Calculated properties

compound & symmetry & case & theory & remark & result \\
\hline
tetragonal Ti2Pt2GaSb & I-42d & - & LAK & doubtful & CBM effective mass 0.66 mₑ \\
triclinic NiV2F12 & P-1 & - & LDA+U & doubtful & harmonic mean of the directional hole effective masses 7.227 mₑ \\
monoclinic Sn2PtSe6 & C2/m & - & HSE06+D3 & - & mass density 6.721 g/cm3; average nearest-neighbor distance 2.581 Å; lattice parameter a 13.87 Å; unit cell dimension b 3.777 Å; c 8.838 Å; interaxial angle β in the conventional cell 104.7 degrees \\
AgSbTe2 & P-3m1 & neutral Te vacancy (next to 3 Ag and 3 Sb), 36-atom cell & optB88-vdW & - & density of states within about 0.4 eV of the Fermi energy 0.408 states/eV per atom \\
tetragonal AuSn5P4 & I4/mmm & - & GGA-PBEsol & - & density of states within about 0.2 eV of the Fermi energy 0.392 states/eV per atom; GH 35.35 GPa; aggregate Young's modulus Y (VRH) 92.84 GPa; elastic tensor component C11 128.9 GPa; elastic tensor component C12 79.86 GPa; elastic tensor component C13 38.05 GPa \\
tetragonal Hf5Zr2C7 & I4/mmm & N(C) defect (next to 2 Hf and 4 Zr), 14.3% N substitution & r²SCAN & - & density of states within about 0.4 eV of the Fermi energy 0.132 states/eV per atom \\
Na4AgCuP2 & C2/m & Mg substituting for Cu, 1 in 4 & r²SCAN & - & lattice parameter a 7.090 Å; unit cell dimension b 8.640 Å; c 5.410 Å; average distance from the dopant site to its 2 nearest neighbors 2.419 Å; change in average atomic volume 1.940 % \\
monoclinic Pb4Cd2TeSe5 & C2 & - & r2SCAN+SOC & doubtful: it includes the strain energy of another functional's geometry & excess enthalpy over a mechanical mixture of Immm Pb2CdSe3 and Immm Pb2CdTe3 7.268 meV/atom \\
triclinic Sn8Ge7Si & P1 & P(Ge) defect (site 6 of 7), 1-in-14 replacement & r2SCAN+SOC & - & density of states within about 0.4 eV of the Fermi energy 0.140 states/eV per atom \\
monoclinic CsSnFBr2 & P21/m & (010)-oriented surface, thickness t = 10.9 Å & HISS+SOC & - & calculated electronic band gap 3.33 eV \\
Ni3Sn & P63/mmc & (10-10) surface, 13.6 Å film & r2SCAN+rVV10 & - & work function Φ 4.57 eV \\
rhombohedral Ti7Sn4 & R-3m & - & PET-OMAD-S (machine-learned potential) & without LO-TO splitting & highest optical phonon frequency at Γ 273 cm-1 \\